Calculated properties

[r2SCAN] ordered AlP0.5As0.5 (R3, #146), C substitutional on P (site 1 of 2), 1 in every 8 substituted: energy of substitution = 2.50 eV
[HSE06] Ti3Ni (Pm-3n), Zn substituting for Ni, 1 in 8: energy of substitution = 0.09 eV
[r2SCAN] Mg3Zn4O7 (C2, #5), Cl substitutional on O (site 3 of 4), 1 in every 14 substituted: energy of substitution = 3.22 eV
[PET-OMAD-S (machine-learned potential)] Cd3Sn4HgTe8 (C2/m, #12), In substitutional on Sn (site 1 of 2), 1 in every 8 substituted: energy of substitution = -0.05 eV
[r2SCAN] Sb2S2Se (R3m, #160), As substitutional on Se, 1 in every 7 substituted (remark: doubtful: it includes the strain energy of another functional's geometry): energy of substitution = 0.88 eV
[SOGGA11] orthorhombic SrCuO2, Lu substitutional on Sr, 1 in every 8 substituted (remark: doubtful: it includes the strain energy of another functional's geometry): energy of substitution = -1.69 eV
[r2SCAN] Sc3PtAu2In3 (P31m), Cu substituting for Au, 1 in 6: energy of substitution = 1.17 eV
[PET-OMat-S (machine-learned potential)] Ag2BiSbSe4 (Imma, #74), I substitutional on Se (next to 3 Ag, 1 Bi and 2 Sb), 1 in every 16 substituted: energy of substitution = 0.37 eV
[PET-OMat-S (machine-learned potential)] MgZnSeTe (R3m, #160), As substitutional on Se, 1 in every 7 substituted: energy of substitution = 1.99 eV
[PBEsol] Ba3CaNi (R-3m), Fe substituting for Ni, 1 in 7: energy of substitution = 1.68 eV
[r2SCAN+rVV10] Ge5Si7 (P-4m2, #115), Sn substitutional on Si (site 1 of 4), 1 in every 28 substituted: energy of substitution = 0.40 eV
[PBEsol] VW2GeSi5 (I4mm, #107), Mo substitutional on vanadium, 1 in every 4 substituted: energy of substitution = -0.09 eV